DFT results

- Sr3Ru(CN)3 [P63/m], (11-20) surface, ending in N over Sr (out of SrC), N, C (out of SrC), Sr and C: r²SCAN work function φ 2.61 eV